When Mo$_{2}$ReSSe$_{5}$ [No. 8] is calculated with HSE06+D3(BJ), the volume per atom is 18 A^3/atom.
When Cu3PtCd8 [Pm-3m] is calculated with r²SCAN-L, the volume per atom is 21 A^3/atom.
When AlGaSe$_{3}$ [No. 9] is calculated with r²SCAN+SOC, the volume per atom is 28 A^3/atom.
We ran PBEsol+D3(BJ) on AgMg$_{3}$Zn$_{2}$ [No. 38] and found that its volume per atom is 16 A^3/atom.